Simulation summary

| Formula | Case | Theory | Ga-O Wiberg bond order (bond to the leaving group) |
|---|---|---|---|
| the third transition state in the aqueous cleavage of the Ga-O bond of Ga(OH)2(H2O)-OGa(OH)2(H2O) (a cluster model of Ga2O3) by two HF | 3 further explicit waters, etchant at 1 mol/L, its parts already together, a path on which the metal first binds the new group; at this point: Ga-O breaks | ωB97M-V/SMD//B3LYP-D4 | 0.06 |